Calculated properties

| compound | symmetry | system | functional | remark | result |
|---|---|---|---|---|---|
| perovskite SrTiO3 with 1 La for Sr and 1 Al for Ti in 4 formula units | - | lowest arrangement found, (001) film clamped to the lattice of SrRuO3, space group P1 | r2SCAN+rVV10 | not checked against measurements; for one orientation of the dopants | mean bond length of Al 1.933 Å; shortest bond of Al 1.912 Å; effective coordination number of Al 6; largest displacement of Al from its ideal site 0.01 Å; largest displacement of O from its ideal site 0.28 Å |
| C54 TiSi2 | Fddd | Mn on Ti's site next to a vacancy of Ti, in the lowest form on its migration path | r2SCAN | not checked against measurements | local moment on the solute 2.1 μB; change in the total moment from the defect 1.6 μB |
| the reaction SiF4* → SiF3* + F* on Si-terminated Mo3Si(110) | - | - | optB88-vdW//rev-vdW-DF2 | not checked against measurements | reaction energy (each species adsorbed separately) -0.44 eV |
| gas-phase dissociative ionization e⁻ + AlCl(SMe) → AlCl⁺ + SMe + 2 e⁻ | - | - | ωB97M-V//ωB97X-D3(BJ) | not checked against measurements | thermochemical threshold energy at 0 K 10.88 eV |
| beta-Si3N4 | - | point defect Ir_i, spin state with total moment 1 μB for defect charge +2 and 2 μB for defect charge +1 | r2SCAN | such values missed their lab check | emission width at 0 K (electron capture at charge +2) 0.61 eV |
| Y,Ti-codoped t-ZrO2 (P42/nmc) with 12.5% Y and 6.25% Ti on the cation sublattice and 3.12% of O sites vacant for charge compensation | - | zero stress, one Zr26Y4Ti2O62 special quasirandom structure (SQS) | r2SCAN+rVV10 | not checked against measurements | shortest edge of the pseudocubic cell 5.097 Å; middle edge of the pseudocubic cell 5.124 Å; longest edge of the pseudocubic cell 5.149 Å |
| perovskite (SrTiO3)_8 containing 6 substitutional Hf at Ti positions | - | one stress-free quasi-random supercell, space group: P21, pseudocubic axes: a ≤ b ≤ c, single domain, temperature: 0 K, strain: fixed | LDA | the same calculation in r2SCAN+rVV10 missed its lab check; the cell is polar, so this may be a frozen ferroelectric's response; omits the quantum motion that keeps real SrTiO3 non-polar | mean static permittivity 38.2; static permittivity along a 44.0; static permittivity along b 39.3; static permittivity along c 31.3 |
| clean (100) face of TiN versus amorphous Si3N4 carrying 4.3 NH2 and 4.3 NH groups per square nanometer | - | initial uptake of RuO4 after the inhibitor trimethoxy(phenyl)silane (100 Pa; a layer with a one-molecule gap in each cell wherever it stays), at 10 Pa precursor | transition-state theory on rev-vdW-DF2//r2SCAN+rVV10 (no better than guessing on published processes) | this method missed its lab check on sticking probabilities; first steps on ideal surfaces, not a film's selectivity; one patch of a glass that a learned potential made; the slab has a lower form; this approach missed its lab check on selectivity; uptake on TiN(100) may be too high | log10 of the uptake rate on TiN(100) over that on Si3N4 (150 °C) 9.5; log10 of the uptake rate on TiN(100) over that on Si3N4 (250 °C) 9.0 |
| germanium-doped Hf0.5Zr0.5O2 in the polar Pca2_1 phase, Ge on 6.25% of cation sites | - | (001) epitaxial film, +1% biaxial strain, alloy modeled by one Hf15Zr15Ge2O64 SQS | PBEsol | not checked against measurements | mean static permittivity (at fixed strain) 27.0; static permittivity normal to the film (at fixed strain) 28.6; mean optical permittivity 5.27; static permittivity along the long axis a (at fixed strain) 21.2; static permittivity along b (at fixed strain) 31.2; static permittivity along the polar axis c (at fixed strain) 28.6 |
| aqueous half-reaction [WO(OH)(H2O)4]²⁺ + H⁺ + e⁻ ⇌ [W(OH)2(H2O)4]²⁺ | - | - | PBE0-D3(BJ)/SMD//B3LYP-D4 with 12 explicit outer waters | the method's mean absolute error on like measurements is 0.19 V | standard reduction potential vs SHE -0.59 V |
| reaction Ru(PhEt)(chd)* → Ru(cyclo[CH2CHCHCHCHCH])(PhEt)* + H* on Ru(0001) precovered with 3.8 NH per nm² | - | 1.59 nm² cell, PhEt: ethylbenzene, chd: 1,3-cyclohexadiene | harmonic transition-state theory on optB88-vdW//rev-vdW-DF2 | the same calculation in rev-vdW-DF2 missed its lab check on clean surfaces' barriers; any barrier to entering the layer is left out; may be too fast, as any rise to the separated fragments isn't counted | log10 of the reaction probability per collision from the gas (300 °C, if the layer doesn't block it) -1.2 |
| beta-Ga2O3 | #12 | S diffusing interstitially, path: the lowest for long-range travel along one line, charge 0 | r2SCAN | a rival form or path lies close; not checked against measurements | lowest principal value of the saddle's elastic dipole less the ground state's orientation average (positive if it expands the crystal) -9.8 eV; middle principal value of the saddle's elastic dipole less the ground state's orientation average (positive if it expands the crystal) -4.5 eV; highest principal value of the saddle's elastic dipole less the ground state's orientation average (positive if it expands the crystal) 4.1 eV |
| wurtzite Al0.75Sc0.25N with 8.33% of the anions replaced by P | - | zero pressure, single Al36Sc12P4N44 SQS realization, lowest switching path found with all atoms free to move independently, 48 f.u. | HSE06 on r2SCAN+rVV10 geometries | - | theoretical band gap (at the transition state) 2.8 eV |
| Si | Fd-3m | ordered alloy with Pb on 1 of 16 Si sites, neutral Si15Pb cell of symmetry F-43m, in shear on (111) along [11-2], other stresses relaxed | r2SCAN | - | distance between the Si-Pb neighbours that the load stretches most (at 38.5% shear strain) 2.709 Å |
| an isolated pair of neutral Sb and Lu atoms | - | lowest electronic state found, the interaction energy over the bare nuclei's repulsion | scalar-relativistic r2SCAN | not checked against measurements | screening function (0.4 Å apart) 0.0615; screening function (0.45 Å apart) 0.0476; screening function (0.5 Å apart) 0.0374; screening function (0.6 Å apart) 0.0242; screening function (0.7 Å apart) 0.0162; screening function (0.8 Å apart) 0.0109 |
| bare α-Al2O3(0001) | - | band of the C-H stretch of CH3 bonded to N (the 2nd highest in wavenumber of 3 such; 2 modes per cell) at the reacting site after the step SiMe3(NMe2) → SiMe3* + NMe2*, 1.4 nm² cell | PBEsol | the product may have lower forms | mean length of the stretching bonds 1.115 Å |
| amorphous SiO2 with 4.1 OH per 100 Å² of surface | - | reaction MoF6 → MoF5* + F* at a full inhibitor layer of (dimethylamino)trimethylsilane (bound by SiMe3(NMe2) + H* → SiC3H9* + C2H7N; 2.8 per nm²), less one molecule per cell,, 1.45 nm² supercell, gas pressure 10 Pa | transition-state theory on HSE06-D3(BJ)//r2SCAN+rVV10 | not checked against measurements; an unconfirmed saddle; one patch of a glass that a learned potential made; the slab has a lower form; with estimated vibrations | log10 of the rate constant of the reaction from the adsorbed state in s⁻¹ (400 °C) 6.0 |
| Si dangling bond (back-bonded to two Ge and one Si) near the HfO2/SiO2/Si0.75Ge0.25(001) interface with Si0.75Ge0.25 strained to Si | - | 0.6 Å into the Si0.75Ge0.25 from interface 4, the lower (001) face of Si0.75Ge0.25 against SiO2, total charge 0, reaction: Si• + H2O → Si-OH + H | RPBE + transition-state theory with a kT/h prefactor | one path at one site in one model; the released atom ends up bonded, not free; may include a change elsewhere in the stack; not checked against measurements | log10 of the zero-point-corrected forward rate per second (at 125 °C) 0.9; log10 of the zero-point-corrected forward rate per second (at 400 °C) 6.0; log10 of the zero-point-corrected reverse rate per second (at 125 °C) 1.2; log10 of the zero-point-corrected reverse rate per second (at 400 °C) 6.2 |
| fully strained (unrelaxed in-plane) epitaxial Pd layer on Al(110) | - | film thickness 1 ML | r2SCAN+rVV10 | - | work function 4.58 eV; shortest distance from the first layer to substrate Al 2.41 Å; magnitude of the top layer's Hirshfeld spin moment per atom 0.00 μB; top layer's d-band centre relative to the Fermi level -3.19 eV |
| polar orthorhombic ZrO2 | - | point defect F_i | HSE06 | the guest may have taken a host atom's site | distance from the F atom to its nearest neighbour, Zr (charge +1) 2.14 Å |
| hydroxylated (-111) surface of monoclinic HfO2 with 2.3 terminal and 2.3 bridging OH groups per nm² | - | C atom (in C3H8HfN; bonded to 3 H and C) of the adsorbed product of the step O-H* + (O)2Hf(NEtMe)2* → (O)3Hf(NEtMe)* + HNEtMe (earlier: Hf(NEtMe)4 binds at O-H and loses NEtMe as HNEtMe, then the grafted group loses NEtMe as HNEtMe to another O-H), coverage = 0.76/nm2 | r2SCAN ΔSCF on r2SCAN+rVV10 geometries | not checked against measurements; the product may have lower forms | core-level C 1s binding-energy shift (relative to C bonded to 3 H and C in gaseous Hf(NEtMe)4) 0.02 eV; initial-state part of the C 1s shift (relative to C bonded to 3 H and C in gaseous Hf(NEtMe)4) 0.88 eV; final-state (screening) part of the C 1s shift (relative to C bonded to 3 H and C in gaseous Hf(NEtMe)4) -0.86 eV |
| gas-phase reaction SeMe(NHMe) → SeMe + NHMe | - | - | PBE0-D3(BJ) | not checked against measurements | bond dissociation enthalpy at 298 K 213.8 kJ/mol; reaction entropy at 298 K and 1 bar 162 J/(mol K) |
| zinc-blende AlP | - | phosphorus monovacancy (V_P), defects of charge +1, ignoring scattering from mobile carriers | PBEsol (partly with r2SCAN force constants) + T-matrix and Boltzmann transport | the same calculation in r2SCAN missed its lab check on dopants that give free carriers; the defect's scattering is probably a little low; a lower structure may have been missed; this charge state may not be the stable one; rough, as an atom is too loosely held to be harmonic | lattice thermal conductivity at 300 K (1e17 defects/cm³) 82.0 W/(m K); lattice thermal conductivity at 300 K (1e18 defects/cm³) 77.5 W/(m K); lattice thermal conductivity at 300 K (1e19 defects/cm³) 59.5 W/(m K); lattice thermal conductivity at 300 K (1e20 defects/cm³) 28.8 W/(m K); lattice thermal conductivity at 300 K (1e21 defects/cm³) 9.22 W/(m K) |
| breaking of the Si–Ge bond in the SiGe model compound Si(GeH3)(OH)2-GeH3 by the HO2⁻ ion (its O–O bond remaining unbroken) under aqueous conditions | - | extra explicit waters: 3, etchant: 1 M, mechanism: associative | ωB97M-V/SMD//B3LYP-D4 | this method missed its lab check | Gibbs energy of the reactant complex relative to the separated reactants (25 °C) -16.5 kJ/mol; Gibbs energy of the first transition state relative to the separated reactants (Si-O forms, 25 °C) 19.2 kJ/mol; Gibbs energy of the first intermediate relative to the separated reactants (adduct, 25 °C) -10.3 kJ/mol; Gibbs energy of the second transition state relative to the separated reactants (Si-Ge breaks, 25 °C) -4.4 kJ/mol; Gibbs energy of the second intermediate relative to the separated reactants (with the bond broken and a new group on the center, 25 °C) -23.7 kJ/mol; Gibbs energy of the third transition state relative to the separated reactants (H transfer, 25 °C) -6.6 kJ/mol |
| low-density amorphous structure of InGaZnO4 at 5.24 grams per cubic centimetre | - | In atom (bonded to 5 O; to 4 O without the defect; 3.27 Å from the defect) at an O vacancy (charge 0; the missing O was bonded to 3 In and 1 Zn; nearest metals In at 1.5 Å, In at 2.0 Å, Zn at 2.8 Å, In at 2.8 Å and In at 3.3 Å) | HSE06 on r2SCAN geometries | such values missed their lab check, which had only other elements; a learned potential made the glass | quadrupole coupling C_Q of ¹¹⁵In 223 MHz |
| reaction SiClCH3* → SiCH3* + Cl* on Si-terminated ZrSi2(021) (axes c < a < b) | - | - | rev-vdW-DF2 | this method missed its lab check | activation barrier from the adsorbed reactant 0.31 eV |
| gaseous Sn(OH)(OiPr) | - | name: hydroxo(isopropoxo)tin | ωB97X-D3(BJ) | - | zero-point energy 3.028 eV |
| reaction AlF3(CO)(g) + e⁻ → AlF2(CO)⁻(g, weakly bound fragment complex) + F(g) | - | - | CCSD(T)//ωB97X-D3(BJ) | not checked against measurements | thermochemical threshold energy at 0 K 5.16 eV |
| wurtzite AlN | - | N_i–Si_Al, charge 0, atom: Al with 5 N at 1.91 to 2.05 Å, 2.0 Å from the defect | r2SCAN ΔSCF | such values missed their lab check, which had only other elements | core-level Al 2p binding-energy shift (relative to the perfect crystal) 0.16 eV; initial-state part of the Al 2p shift (relative to the perfect crystal) 0.23 eV; final-state (screening) part of the Al 2p shift (relative to the perfect crystal) -0.07 eV |
| zinc-blende GeSi | - | point defect Br_Ge, ordered approximant, net defect charge +1 e | PBEsol | rough, as its electronic state depends on the k-points | distance from Br to Si (the 4 nearest Si) 2.71 Å; stretching force constant between Br and Si (the 4 nearest Si) 0.3 eV/Å² |
| W(110) with its terrace covered by 8.0 O per nm² | - | etch step *WO2 + *O → WO3(g) (the W is an adatom, and takes O from the terrace), surface area of 1.13 nm² per cell | r2SCAN+rVV10 | - | zero-point correction to the activation barrier -0.03 eV; zero-point correction to the reaction energy (to the separated products) -0.03 eV |
| In-Ga-O in the amorphous phase (In:Ga at. ratio 2:1) | - | In atom (bonded to 6 O; 3.48 Å from the defect) at interstitial H (charge -1; as H on metal; nearest metals In at 1.9 Å, In at 2.0 Å, In at 2.4 Å, Ga at 2.7 Å and Ga at 3.2 Å) | HSE06 on r2SCAN geometries | such values missed their lab check, which had only other elements; a learned potential made the glass; usually not the lowest form at this charge | quadrupole coupling C_Q of ¹¹⁵In 241 MHz |